| formula | symmetry | system | theory | remark | substitution energy [eV] |
|---|---|---|---|---|---|
| Sn1 Te4 Zr1 | P3̄m1 | Al replacing Sn (AlSn), 1 in 4 | DFT-LDA | doubtful: it includes the strain energy of another functional's geometry | -0.72 |
| Hg4 S1 Te3 | I4̄2m | I replacing S (IS), 1 in 4 | DFT (PBEsol) | doubtful | -0.10 |